First-principles data

According to SCAN+rVV10, A15 PtMo₃ (space group Pm3̄n) has a density of electronic states g(E) within roughly 0.4 eV on either side of the Fermi level of 0.979 states/eV per atom. According to BEEF-vdW, NiBaSi (space group Cmce) has a density of electronic states g(E) within roughly 0.4 eV on either side of the Fermi level of 0.681 states/eV per atom.